Computed values

Formula; Space group; Case; Functional; Result
Ti3P; I-4; -; PBEsol+DMFT; "maximum PM-phase persistent d-shell moment 0.121 μ_B; max. instantaneous d moment 1.653 μ_B; mass enhancement m*/m 1.178"
MgCd6S7; R3m; +0.75% biaxial strain in the (0001) plane; PET-OMat-S (machine-learned potential); atomic volume 25.9 A^3/atom
Ti3FeS6; R-3; -; mBEEF; density of states within about 0.2 eV of the Fermi energy 0.429 states/eV per atom
InGa2Sb3As6; P3m1; -; r2SCAN+D3(BJ); "a-axis length 4.006 angstrom; lattice parameter c 24.73 angstrom; mass density 5.163 g/cm3; mean nearest-neighbour distance 2.576 angstrom"